Simulation summary

Calculations on the point defect Cᵢ in alpha-quartz SiO₂ (#154) (charge -1, spin 1/2, about C1 symmetry, nucleus: O with 1 C at 1.33 Å and 1 Si at 1.84 Å, part of the defect, 1.33 Å from the atom with the most spin) with PBEsol on HSE06 geometries yield a ¹⁷O Fermi contact term of -26.9 MHz, a uniaxial hyperfine constant b of the oxygen-17 nucleus (A∥ = a + 2b) of -37.4 MHz and a net unpaired spin inside the atomic Voronoi polyhedron of 0.220 electrons. Calculations on an In atom (neighbours O at 2.09, 2.11, 2.13, 2.21 and 2.32 Å; nearest metal In at 2.99 Å; 1.93 Å from the defect) at an O vacancy holding one H (charge 0; as H on metal; the missing O was bonded to 2 In, 1 Ga and 1 Zn; nearest metals In at 1.9 Å, In at 2.0 Å, In at 2.6 Å, In at 2.8 Å and Ga at 3.4 Å) in amorphous indium gallium zinc oxide with an atomic ratio of In:Ga:Zn = 2:3:1 with LAK on r²SCAN geometries (remark: a learned potential made the glass; this form is never the stable one in HSE06) yield a local s spin magnetization inside the PAW sphere of 0.027 electrons, a p-projected spin density integrated over the atomic PAW sphere of 0.039 electrons and an atomic d spin population ρd within the PAW radius of 0.011 electrons. Calculations on the CI₂ + O⁺ + 2e⁻ channel in the electron ionization of gas-phase COI₂ with PBE0-D3(BJ)//ωB97X-D3(BJ) (remark: not checked against measurements) yield a thermochemical reaction threshold ΔE(0 K) of 21.22 eV. With DFT (PBEsol), we obtain for randomly distributed substitutional Si on Ni sites in cubic Ni₃Si (#221) (5.8 per 100 lattice sites, or 8% of the Ni sites) a minimum Si–Si nearest-neighbor distance of 2.46 angstrom, a minimum Si–Ni nearest-neighbor distance of 2.26 angstrom and a minimum Ni–Ni nearest-neighbor distance of 2.38 angstrom. With DFT (r2SCAN), we obtain for an In atom (bonded to 5 O; 2.74 Å from the defect) at an O vacancy holding two H (charge +2; as one H on metal and a hydroxyl; the missing O was bonded to 2 In and 2 Zn; nearest metals In at 2.0 Å, Zn at 2.1 Å, In at 2.7 Å, Zn at 3.3 Å and Zn at 3.4 Å) in a-InZnO (In:Zn = 2:1) (remark: such values missed their lab check, which had only other elements; a learned potential made the glass) a ¹¹⁵In nuclear quadrupole coupling constant (C_Q) of 316 MHz and a quadrupole asymmetry parameter η of 0.23. With r²SCAN-D4/SMD//B3LYP-D4, we obtain for the wet chemical oxidation of the Si-Si bond in silicon (cluster model Si(SiH₃)₂(OH)-SiH₃) by aqueous HO₂⁻ (6 further explicit waters, etchant at 1 mol/L, multistep oxidation) (remark: this method missed its lab check) a Gibbs free energy of activation ΔG‡ at 25 °C for the greatest climb from the reactants or any previously reached minimum of 39.0 kJ/mol and a log10(k_Eyring/s⁻¹) per bond at 25 °C with 1 mol/L etchant of 6.0. Calculations on lone Mn atom on a substrate-free h-BN monolayer with a four-atom hole left by taking out one B and its three nearest neighbours (where it lands) with r²SCAN+rVV10 yield a Bader charge on the Mn atom of 0.62 e, a Hirshfeld spin moment of Mn of 3.28 μ_B, a total magnetization of 3 μ_B, a closest Mn–B distance of 1.99 angstrom and a closest Mn–N distance of 2.28 angstrom. With HSE06 on r²SCAN geometries, we obtain for an O atom (bonded to 1 In, 1 Ga and 2 Zn; 2.67 Å from the defect) at interstitial H (charge +1; as a hydroxyl; nearest metals Zn at 2.4 Å, Ga at 2.5 Å, Zn at 2.7 Å, Zn at 2.7 Å and Zn at 2.7 Å) in amorphous In-Ga-Zn oxide (In:Ga:Zn = 1:1:4) (remark: such values missed their lab check; a learned potential made the glass; includes a lasting rearrangement of the glass) a ¹⁷O NMR quadrupolar coupling parameter C_Q of 3.68 MHz. Calculations on the aqueous equilibrium [Zn(C6H5N3)(H2O)5]²⁺ ⇌ [Zn(C6H4N3)(H2O)5]⁺ + H⁺ (ligand, in any protonation state: benzotriazole) with ωB97M-V/SMD//B3LYP-D4 with no outer waters and a literature proton hydration energy (remark: this method missed its lab check; the method's mean absolute error on like measurements is 4.1 log units) yield an acid dissociation constant (pKa) at 25 °C of 4.1 and a ΔG°_rxn(25 °C) of 23.3 kJ/mol. With ωB97M-V/C-PCM//B3LYP-D4, we obtain for the aqueous cleavage of the Si-N bond of SiF3-NHSiH3 (a cluster model of silicon nitride) by H2F3⁻ (3 further explicit waters, etchant at 1 mol/L, associative path) (remark: this method missed its lab check) a reactant-complex free energy at 25 °C, referenced to the free reactants of 27.4 kJ/mol, a ΔG at 25 °C from the separated reactants to the first transition state (Si–F bond formation with hydrogen transfer) of 36.9 kJ/mol, a Gibbs free energy of the first intermediate (adduct) relative to the separated reactants at 25 °C of -12.5 kJ/mol, a relative Gibbs energy of TS2 (hydrogen transfer, 25 °C, separated reactants as zero) of 6.7 kJ/mol, a ΔG(separated reactants → adduct Int2) at 25 °C of -15.7 kJ/mol and a TS3 free energy referenced to the free reactants (Si-O bond making, 25 °C) of -7.6 kJ/mol. With HSE06-D3(BJ)//r²SCAN+rVV10, we obtain for the etch step (*Si)2(*SiH)Si(CH3) + H2O(g) → (*Si)2Si(CH3)(OH) + *SiH2 (H2O breaking the Si-Si dimer bond) on H/Si(100)-(2×1) with H-Si-Si-H dimers (1.18 nm² cell) (remark: not checked against measurements) an adsorption energy E_ads before reaction (negative = exothermic) of -0.18 eV and an energy of the product state with respect to the non-interacting reactants of -0.58 eV. With binary-encounter-Bethe (BEB) theory on Hartree-Fock orbitals with an ωB97M-V threshold, we obtain for gaseous Rh(hfac)(cod) (name: (1,5-cyclooctadiene)(hexafluoroacetylacetonato)rhodium) (remark: not checked against measurements; Hartree-Fock's electronic state may differ from DFT's) a total cross section for ionization by electron impact at 8 eV of 0.0405 Å², a total cross section for ionization by electron impact at 10 eV of 0.405 Å², a total cross section for ionization by electron impact at 12 eV of 1.38 Å², a total cross section for ionization by electron impact at 15 eV of 3.84 Å², a total cross section for ionization by electron impact at 20 eV of 9.78 Å² and a total cross section for ionization by electron impact at 30 eV of 21.4 Å². Calculations on the acid dissociation [Pd(OH)₃(H₂O)]⁻ ⇌ [Pd(OH)₄]²⁻ + H⁺ in aqueous solution with ωB97M-V/SMD//B3LYP-D4 with 12 explicit outer waters (remark: this method missed its lab check; the method's mean absolute error on like measurements is 1.6 log units) yield an acid dissociation constant (pKa) at 25 °C of 11.6 and a ΔG°_rxn(25 °C) of 66.2 kJ/mol. Calculations on the gas-phase dissociative electron attachment e⁻ + ZnMeEt → ZnEt + CH3⁻ with B2GP-PLYP-D3(BJ)//ωB97X-D3(BJ) (remark: not checked against measurements) yield a thermochemical reaction threshold ΔE(0 K) of 3.06 eV. With ωB97X-D3(BJ), we obtain for the gas-phase ligand exchange Co(tmeda)Cl2 + Si2H6 → CoH(tmeda)Cl + SiH3SiH2Cl (tmeda: tetramethylethylenediamine) a reacting Co-Cl bond length in reactant 1 of 2.21 angstrom, a Mayer bond order (MBO) of the reactive Co–Cl bond in the first reactant of 0.85, a Co Hirshfeld charge (first reactant) of 0.26 e, a bond distance d(Si–H) (reactant 2, reacting bond) of 1.49 angstrom, a Mayer bond index for the Si-H bond that reacts in the second reactant of 0.95 and a Hirshfeld partial charge on Si at the reaction site of the second reactant of 0.2 e. With r²SCAN-D4//ωB97X-D3(BJ), we obtain for gaseous HfCl4(C2H4) (name: tetrachloro(ethylene)hafnium) (remark: not checked against measurements) a vertical ionization potential of 10.19 eV, a vertical EA of 0.85 eV, an EA (adiabatic) of 2.06 eV and a VDE (anion) of 3.28 eV. Calculations on H on O's site in ZrSiO4 (I41/amd) with r²SCAN with HSE06 band edges (remark: the carriers may be the host's own; such peaks were too low in GaN; this method missed its lab check on levels) yield an Eem (radiative h⁺ capture, initial charge -1) of 3.30 eV. Calculations on the Ir(111)/Si-terminated 3C-SiC(111) coincidence interface containing P (one solute atom per 0.77 nm², matched at 4:3 surface cells, rotated by 30°, SiC strained by 1.9% and 1.9%) with DFT (PBEsol) (remark: not checked against measurements; an idealized interface, with no sites tried inside the SiC) yield a solute binding energy at the most stable site relative to a substitutional site in bulk Ir, negative if bound of -1.15 eV. Calculations on the reaction [C2H3O2]* + MoO2(acac)2 → acac* + [C2H3O2]MoO2(acac) (MoO2(acac)2 = bis(acetylacetonato)dioxomolybdenum) at a full inhibitor layer of acetic acid (bound by AcOH + NH2* → C2H3O2* + NH3; 4.3 per nm²) on NH₂/NH-terminated amorphous Si₃N₄ (4.3 NH₂/nm², 4.3 NH/nm²) (1.16 nm² cell) with r²SCAN+rVV10 (remark: not checked against measurements; its edge-sharing tetrahedra may be unusually reactive; one patch of a glass that a learned potential made; the slab has a lower form) yield a reaction energy from the separated reactants to the adsorbed products of 1.16 eV and an overall energy change of reaction from isolated reactants to isolated products of 0.74 eV. With ωB97M-V//PBE0-D3(BJ), we obtain for the gas-phase reaction WO2Cl2 → WO2Cl + Cl a heat of reaction, ΔH, at 298 K of 438.9 kJ/mol. With DD-PBE0 on HSE06 geometries, we obtain for the point defect Ga(Al) in sapphire (Al₂O₃) (charge -1, spin 1/2, about C3 symmetry, nucleus: O with 4 Al at 1.86 to 1.99 Å, 3.2 Å from the atom with the most spin, mean of 3 alike) (remark: this charge is never the stable one) a ¹⁷O Fermi contact term of -7.46 MHz, a uniaxial hyperfine constant b of the oxygen-17 nucleus (A∥ = a + 2b) of -0.62 MHz, a CQ(¹⁷O) of 2.30 MHz and a net unpaired spin inside the atomic Voronoi polyhedron of 0.008 electrons. With DFT (PBEsol), we obtain for the Al-terminated θ-CuAl2(110) / 7 atomic planes of Ti-terminated rock-salt TiN(111) / Al-terminated θ-CuAl2(110) junction (listed from the bottom up, matched at 7:19:7 surface cells, strained by up to 1.8%, each crystal's close-packed rows turned from the last one's by 10° then 10°) (remark: the same calculation in r2SCAN missed its lab check; an idealized interface) a work of adhesion between the TiN and the upper CuAl₂ of 3.26 J/m2. Calculations on Ga-doped polar orthorhombic Hf₀.₅Zr₀.₅O₂ (Pca2₁) with Ga on 6.25% of cation sites and charge-compensating vacancies on 1.56% of O sites ((001) film at 0% biaxial strain, one quasi-random Hf15Zr15Ga2O63 cell, single domain, axis 1 the long one and 3 along the polarization as counted from fluorite) with r²SCAN+rVV10 (remark: not checked against measurements) yield an elastic tensor component C44 of 76 GPa, an elastic tensor component C55 of 69 GPa and an elastic tensor component C66 of 108 GPa. Calculations on anatase-phase TiO₂ in which 2 Al and 1 Mo replace Ti atoms in a cell of 16 formula units (lowest arrangement found, stress-free, space group P-4m2, the ideal anatase cell's axes a ≤ b) with DFT (PBEsol) (remark: the same calculation in r2SCAN+rVV10 missed its lab check) yield a frequency of the a-polarised soft phonon of 203 1/cm, a frequency of the soft mode polarized along b of 203 1/cm, a soft-mode frequency (E ∥ c) of 252 1/cm, a soft-mode fraction of the ionic dielectric tensor component ε_ion,aa of 0.21, a soft-mode fraction of the ionic dielectric constant along b of 0.21 and a proportion of the ionic dielectric response along c arising from the soft phonon of 0.13. With r²SCAN-D4//ωB97X-D3(BJ), we obtain for the gas-phase dissociative ionization e⁻ + SiBr(NMe2)3 → SiBr(NMe2)2⁺ + NMe2 + 2 e⁻ (remark: not checked against measurements) a thermochemical reaction threshold ΔE(0 K) of 9.65 eV. Calculations on a Ga atom (neighbours O at 1.93, 1.97 and 1.98 Å; nearest metal Ga at 2.84 Å; 1.6 Å from the defect) with the most spin in its sphere at an O vacancy (charge +1; the missing O was bonded to 3 Ga; nearest metals Ga at 1.6 Å, Ga at 2.8 Å, Ga at 2.9 Å, Ga at 3.2 Å and Ga at 3.3 Å) in non-crystalline Ga₂O₃ with HSE06 on r²SCAN geometries (remark: not checked against measurements; a learned potential made the glass; this method's Ga and In couplings were 30 to 70% too small in two measured radicals; the isotropic part lacks core polarization; this form is never the stable one in HSE06) yield an isotropic hyperfine coupling a_iso of gallium-69 of 5423 MHz, a smallest-magnitude principal value of the ⁶⁹Ga hyperfine tensor of 5357 MHz, an intermediate-magnitude principal value of the ⁶⁹Ga hyperfine tensor of 5360 MHz and a gallium-69 principal hyperfine parameter A of largest magnitude of 5552 MHz. With r²SCAN+rVV10, we obtain for a free-standing (010) slab of polar orthorhombic (Pca21) Hf₀.₅Zr₀.₅O₂ with 6 cation layers (polar axis c, Hf and Zr in alternate planes, with 2 H2O taken up on each face per 27 Å² cell) (remark: not checked against measurements; sensitive to the arrangement of H) a magnitude of the vacuum-level step across the film of 0.00 eV and a ΔIP vs. bare film (bulk VBM reference, mean of both surfaces) of -0.71 eV. Calculations on the point defect Cuᵢ in orthorhombic GeAsSe (#52) with r²SCAN+rVV10 yield a net atomic charge of Cu from Bader analysis, defect charge state +1 of 0.44 e and a net atomic charge of Cu from Bader analysis, defect charge state -1 of 0.42 e. Calculations on gaseous SeH(OiPr) (name: hydrido(isopropoxo)selenium) with B2GP-PLYP-D3(BJ)//ωB97X-D3(BJ) (remark: not checked against measurements; the ion is at best metastable) yield an adiabatic ionization energy of 8.32 eV. Calculations on the formation of CH₃CH₂CH₂CH₂* and an adsorbed hydrogen atom from CH₃CH₂CH₂CH₃* on silicon-terminated C49-type TiSi₂(021) (Miller indices for a < c < b) with harmonic transition-state theory on rev-vdW-DF2 (remark: this method missed its lab check on barriers) yield a 200 °C forward rate constant, log10(k/s⁻¹) of -4.2, a 300 °C forward rate constant, log10(k/s⁻¹) of -1.5, a 400 °C forward rate constant, log10(k/s⁻¹) of 0.4, a log₁₀(k_−1/s⁻¹), reverse step, per site with θ = 1 for each reacting adsorbate, T = 300 °C of -5.1 and a log10 of the probability of reaction per surface impingement from the gas at 300 °C of -14.1. Calculations on titanium-doped tetragonal-phase ZrO₂ (P42/nmc), doping level 37.5% of cation sites (stress-free, one quasi-random Zr20Ti12O64 cell) with r²SCAN+rVV10 (remark: not checked against measurements; the tetragonal cell is distorted, and is tetragonal only on average) yield a calculated band gap (counting any defect levels) of 3.32 eV. With DFT (r2SCAN), we obtain for an O atom (bonded to 1 In and 2 Ga; 3.16 Å from the defect) at interstitial H (charge -1; as a hydroxyl; nearest metals Zn at 2.4 Å, Zn at 2.4 Å, In at 2.5 Å, Ga at 2.6 Å and In at 2.6 Å) in melt-quenched amorphous InGaZnO₄ (quench rate 270 K/ps) (remark: not checked against measurements; a learned potential made the glass; metals trap two of the electrons, and in HSE06 such forms are almost never as stable as charge +1; without the cell's charged background, about 0.2 eV higher per unit of positive charge; with the core hole its sign may differ) an initial-state O 1s binding energy relative to the average for oxygen in the defect-free film of 0.08 eV and an initial-state oxygen 1s core-electron binding energy minus that of the same atom without the defect of -0.17 eV.